At the r²SCAN level, Rh2CaO4 [Pnma] shows a D_calc of 6.79 g/cm3, an energy relative to competing phases of -44 meV per atom and a cohesive energy per atom of 5.12 eV per atom.
According to r²SCAN, PtCoBa2O6 [P-3m1] has an atomic volume of 14 Å^3/atom.
According to r2SCAN+U, Sr3Ni2O6 [I4/mmm] (remark: the magnetic order is undecided) has a site magnetic moment (max.) of 1.14 μB, a μ0M of 0.00 T, an abs(P(EF)) of 0.0 % and a ferromagnetic stabilization energy relative to the lowest competing magnetic order of -2.2 meV per magnetic atom.
According to r²SCAN, Sn2GdLi [Cmcm] has a calculated bandgap of 0.0 eV.